Simulation summary

Formula & Space group & Case & Theory & Electron affinity (EA) [eV] \\
\hline
Rh$_{2}$O$_{3}$(II) & - & (1 0 0) surface, 3.6 Å film & HSE06 & 3.55 \\
BaAgF5 & P-1 & (100) surface, 8.3 Å film & r2SCAN+D3(BJ)-ATM & 5.66 \\
(11-20) CuScOS surface & R-3m & 7.2 Å film & PBEsol & 3.87 \\
Ag2TeI6 & P-31m & sheet, 1 layer & r2SCAN+D3(BJ) & 4.33 \\
LaCrS$_{3}$ (lanthanum chromium sulfide) & Pnma & (0 1 0) surface, 5.7 Å film & r2SCAN+rVV10 & 4.84 \\
Pb3SSeTe & C2/m & (100) surface, 6.5 Å film & r2SCAN & 4.30 \\
OsTlO$_{3}$ (osmium thallium oxide) & R-3 & (11-20) surface, 8.2 Å film & r2SCAN & 4.33 \\
NaSe & P63/mmc & (11-20) surface, 11.6 Å film & PBEsol & 3.58 \\
LaCuO$_{3}$ (lanthanum copper oxide) & Pbcm & (0 1 0) surface, 12.6 Å film & r2SCAN & 4.01 \\
BeZn$_{4}$S$_{5}$ (beryllium zinc sulfide) & R3m & (11-20) surface, 3.7 Å film & r2SCAN+D3(BJ)-ATM & 2.92 \\
IrF$_{3}$ (iridium fluoride) & R-3c & (11-20) surface, 4.9 Å film & HSE06 & 5.43 \\
NaPbIrH$_{6}$ (sodium lead iridium hydride) & F-43m & (1 1 0) surface, 5.2 Å film & optB88-vdW & 2.77 \\